Computed values

formula  symmetry  system  functional  mean atomic volume [Å3/atom]
Bi₁₂Ge₀.₃₃₃Sn₀.₆₆₇O₂₀  I23, no. 197  chemically disordered alloy  DFT-r2SCAN  16